{"formula": "CH3CH2I* dissociation to CH3CHI* + H* at the (110) surface of molybdenum", "xc": "RPBE//rev-vdW-DF2", "remark": "the path may rise further; only an estimate, as no saddle converged; a reactant or product has no intact minimum; further bonds break past the saddle", "reaction barrier measured from the adsorbed reactant [eV]": 0.70, "apparent activation energy relative to the gas-phase reactant [eV]": 0.14}
{"formula": "Zn(C2H5)* → Zn* + C2H5* on Ru(0001)", "xc": "rev-vdW-DF2", "remark": "this method missed its lab check", "reaction barrier measured from the adsorbed reactant [eV]": 0.35}
{"formula": "the reaction RhHF5* → RhF5* + H* on Rh(111)", "xc": "r²SCAN+rVV10//rev-vdW-DF2", "remark": "the same calculation in rev-vdW-DF2 missed its lab check; the slab's lower magnetic state isn't used", "reaction barrier measured from the adsorbed reactant [eV]": 0.02}